Computed values

Task: estimate the r²SCAN result for ordered ZnSn$_{0.5}$Si$_{0.5}$As$_2$ in I-4.
Answer: dω/dP of the highest-frequency phonon 6.9 cm-1/GPa, Grüneisen parameter γ$_i$ of the highest-wavenumber mode 1.26, lowest Grüneisen parameter among modes from 50 cm-1 upward -1.1 and bulk modulus of elasticity 69 GPa

Q: What does r²SCAN give for dehydrated dioptase (copper metasilicate)?
A: The dω/dP of the highest-frequency phonon is 4.5 cm-1/GPa, the Grüneisen parameter γ$_i$ of the highest-wavenumber mode is 0.38, the lowest Grüneisen parameter among modes from 50 cm-1 upward is -2.9 and the bulk modulus of elasticity is 88 GPa.

Experiment gives CdS (P63mc) a bulk modulus of 62 GPa.
Q: What does r²SCAN give for zinc-blende cadmium sulfide?
A: The dω/dP of the highest-frequency phonon is 6.9 cm-1/GPa, the Grüneisen parameter γ$_i$ of the highest-wavenumber mode is 1.84, the lowest Grüneisen parameter among modes from 50 cm-1 upward is 1.84 and the bulk modulus of elasticity is 61 GPa.

Task: estimate the r²SCAN result for Ti2Ni-type Mg$_2$Pd.
Answer: dω/dP of the highest-frequency phonon 7.8 cm-1/GPa, Grüneisen parameter γ$_i$ of the highest-wavenumber mode 1.90, lowest Grüneisen parameter among modes from 50 cm-1 upward 0.7 and bulk modulus of elasticity 75 GPa

Task: estimate the r²SCAN result for RuAl$_6$ in Cmcm.
Answer: dω/dP of the highest-frequency phonon 5.4 cm-1/GPa, Grüneisen parameter γ$_i$ of the highest-wavenumber mode 1.44, lowest Grüneisen parameter among modes from 50 cm-1 upward 0.9 and bulk modulus of elasticity 122 GPa

Task: estimate the r²SCAN result for FeB-type zirconium monosilicide.
Answer: dω/dP of the highest-frequency phonon 5.1 cm-1/GPa, Grüneisen parameter γ$_i$ of the highest-wavenumber mode 1.91, lowest Grüneisen parameter among modes from 50 cm-1 upward 1.0 and bulk modulus of elasticity 148 GPa

Q: What does r²SCAN give for L10 PdZn?
A: The dω/dP of the highest-frequency phonon is 3.4 cm-1/GPa, the Grüneisen parameter γ$_i$ of the highest-wavenumber mode is 2.62, the lowest Grüneisen parameter among modes from 50 cm-1 upward is 2.61 and the bulk modulus of elasticity is 160 GPa.

Task: estimate the r²SCAN result for columbite magnesium niobate.
Answer: dω/dP of the highest-frequency phonon 3.9 cm-1/GPa, Grüneisen parameter γ$_i$ of the highest-wavenumber mode 0.64, lowest Grüneisen parameter among modes from 50 cm-1 upward -1.3 and bulk modulus of elasticity 149 GPa